DFT results

According to r²SCAN+rVV10, TlAg2IrCl6 [R-3] has a Bader partial charge averaged over Tl sites of 0.75 e, a Bader partial charge averaged over Ag sites of 0.59 e, a Bader partial charge averaged over Ir sites of 1.06 e and a Bader partial charge averaged over Cl sites of -0.50 e.
According to DFT-r2SCAN, In3Y2Zn [#25] has a shear modulus μ of 45.0 GPa, a Young's modulus of 111 GPa, a lateral contraction ratio ν of 0.23, a density of 6.81 g/cc, a K of 66.8 GPa and a universal anisotropic index of 0.38.
At the r²SCAN+rVV10 level, RbSe3SnSr [#63] shows a λ at the reflectance dip of 590 nm and a reflectivity at the bottom of the spectral dip of 14 %.
According to r²SCAN+rVV10 shifted to the HSE06 gap, KAgSe [P63/mmc] has a calculated absorption edge offset above E_g of 0.01 eV, a lowest photon energy with direct absorption coefficient α_dir ≥ 10 μm⁻¹ of 2.21 eV, a direct optical absorption coefficient α at λ = 589 nm of 8.7 per μm and a limiting efficiency of a 0.5-micrometre-thick solar cell based on the direct absorption spectrum of 32.7 %.
According to DFT-r2SCAN, IrNiY2 [#225] has an absorptive part of the interband relative permittivity at 3 eV of 9.7 and an absorptive part of the interband relative permittivity at 5 eV of 10.
At the DFT-HSE06 level, AlCdF6Tl [#74] shows a calculated direct band gap of 6.06 eV, a calculated band gap with SOC of 5.91 eV and a calculated minimum vertical band gap in the presence of SOC of 5.95 eV.
According to DFT-r2SCAN, orthorhombic magnesium aluminum boride has an Al 3p orbital occupancy per atom of 1.3, an Al 3p-band center vs. E_F (occupied states) of -9.75 eV, a B 2p orbital occupancy per atom of 2.4 and a B 2p-band center vs. E_F (occupied states) of -6.94 eV.
At the DFT-r2SCAN level, In5Pd6Zn [#71] shows a compression modulus of 135 GPa.